Calculated properties

Calculations on Mn on Ga's site next to a vacancy of N in wurtzite GaN in P63mc (charge +2, spin 3/2, about Cs symmetry, nucleus: Ga with 4 N at 1.93 to 1.98 Å, 3.08 Å from the atom with the most spin, mean of 2 alike) with DD-PBE0 on HSE06 geometries (remark: may be spin-contaminated; the isotropic part lacks core polarization) yield an isotropic hyperfine parameter a(⁶⁹Ga) of 15.1 MHz and a dipolar hyperfine coupling T(⁶⁹Ga) (A∥ = A<sub>iso</sub> + 2T) of 1.41 MHz.